DFT results

When ordered In0.5Al0.5N (space group Pm) is calculated with DD-PBE0, the computed widest gap near the Fermi level is 2.240 eV and the computed gap between filled and empty levels is 2.240 eV. Experiment gives In0.5Al0.5N (alloy, wurtzite, P63mc) an optical gap of 2.56 eV (film, sputtered on sapphire, degenerate n-type 10^20-10^21 cm-3, Burstein-Moss shifted).
We ran LDA on the HgK2GeSe4 (100) surface (space group I-42m) (15.9 Å film) and found that its ionization potential is 5.67 eV.